Compound, System, Method, Remark, Result
clean monoclinic HfO2(-111) slab, "C atom (in C9H17HfN2; bonded to H, 2 C and Hf; one of 5 alike) of the adsorbed product of the step HfCp(NMe2)3 → Hf(C5H5)(NMe2)2* + NMe2*, surface concentration Γ = 0.76 nm⁻²", r²SCAN ΔSCF on r²SCAN+rVV10 geometries, not checked against measurements; the product may have lower forms, "C 1s core-level shift (CLS) referenced to the C atom with H, 2 C and Hf neighbors in an isolated HfCp(NMe2)3 molecule 0.04 eV"
clean W(110), "C atom (bonded to H, 2 C and Mo; C-C 1.39 to 1.42 Å, C-Mo 2.42 Å; one of 5 alike) of intact adsorbed Mo(C6H6)2, surface concentration Γ = 0.88 nm⁻²", RPBE ΔSCF on r²SCAN+rVV10 geometries, "not checked against measurements; partly dissociated, with a bond stretched by over 18%; a charge-transfer final state, so the main line may lie higher", "core-level C 1s binding-energy shift (relative to C bonded to H, 2 C and Mo in gaseous Mo(C6H6)2, after adding the adsorbate-free surface's work function) -0.21 eV"
clean (111) surface of Cu2O, "C atom (bonded to H, 2 C and Ru; one of 6 alike) of intact adsorbed Ru(EtCp)2, surface concentration Γ = 0.81 nm⁻²", r²SCAN ΔSCF on r²SCAN+rVV10 geometries, "not checked against measurements; another termination may be more stable; the surface is metastable, as it has a lower form", "core-level C 1s binding-energy shift (relative to C bonded to H, 2 C and Ru in gaseous Ru(EtCp)2, a mean over 6 such atoms) 0.18 eV; initial-state part of the C 1s shift (relative to C bonded to H, 2 C and Ru in gaseous Ru(EtCp)2, a mean over 6 such atoms) 1.41 eV; final-state (screening) part of the C 1s shift (relative to C bonded to H, 2 C and Ru in gaseous Ru(EtCp)2, a mean over 6 such atoms) -1.23 eV"
4H-SiC, "cobalt interstitial (Co_i), 4H polytype, charge -1, atom: C with 4 Si at 1.87 to 1.89 Å, 4.8 Å from the defect", r²SCAN ΔSCF, such values missed their lab check, "C 1s core-level shift relative to the same site in the perfect crystal -0.38 eV; C 1s XPS chemical shift vs. the mean of all carbon sites in the defect-free crystal -0.35 eV; initial-state component of the carbon 1s XPS chemical shift, referenced to the same crystallographic site in the defect-free host -0.38 eV; final-state contribution to the C 1s core-level shift relative to the same site in the perfect crystal 0.00 eV"
"dried amorphous SiO2 surface with strained, exposed Si and a free OH density of 1.4 nm⁻²", "C atom (in C9H24N3Zr; bonded to 3 H and N; C-N 1.44 Å; one of 2 alike) of reacted Zr(NEtMe)4 (split into C9H24N3Zr (on O and Si) and C3H8N (on Si)), surface concentration Γ = 0.69 nm⁻²", PBEsol ΔSCF on r²SCAN+rVV10 geometries, "not checked against measurements; one small patch, and a learned potential made the glass; the surface is metastable, as it has a lower form; other products may be lower", "core-electron binding-energy shift, C 1s, relative to C bonded to 3 H and N in Zr(NEtMe)4 gas, averaged over 4 such sites 0.10 eV"
clean Cu(111), "C atom (bonded to 2 H, C and Ru) of intact adsorbed RuCpEt(CO)2, surface concentration Γ = 1.14 nm⁻²", r²SCAN ΔSCF on r²SCAN+rVV10 geometries, not checked against measurements, "core-level C 1s binding-energy shift (relative to C bonded to 2 H, C and Ru in gaseous RuCpEt(CO)2, after adding the adsorbate-free surface's work function) -0.50 eV; initial-state part of the C 1s shift (relative to C bonded to 2 H, C and Ru in gaseous RuCpEt(CO)2, after adding the adsorbate-free surface's work function) 1.38 eV; final-state (screening) part of the C 1s shift (relative to C bonded to 2 H, C and Ru in gaseous RuCpEt(CO)2, after adding the adsorbate-free surface's work function) -1.88 eV"
"clean, distorted cubic TaN(100) surface", "C atom (bonded to 2 H, C and Ga, and to Ta of the surface) of intact adsorbed GaEt3, surface concentration Γ = 0.65 nm⁻²", RPBE ΔSCF on r²SCAN+rVV10 geometries, "not checked against measurements; the thin slab distorts; the surface is metastable, as it has a lower form; the slab is probably too thin, so it may be 0.4 eV off", "core-level C 1s binding-energy shift (relative to C bonded to 2 H, C and Ga in gaseous GaEt3, after adding the adsorbate-free surface's work function) -1.68 eV"
2×1-reconstructed Si(100) slab with both atoms of every dimer singly H-terminated, "C atom (in C8H18N2Ni; bonded to 3 H and C; C-C 1.52 Å; one of 4 alike) of the adsorbed product of the step Si-H* + Ni(iPr-amd)2 → Si-Ni(iPr-amd)* + HiPr-amd (iPr-amd = N,N'-diisopropylacetamidinato), surface concentration Γ = 0.85 nm⁻²", HSE06 ΔSCF on r²SCAN+rVV10 geometries, not checked against measurements; the product may have lower forms, ΔE_B(C 1s) relative to C bound to 4 H in CH4(g) -1.29 eV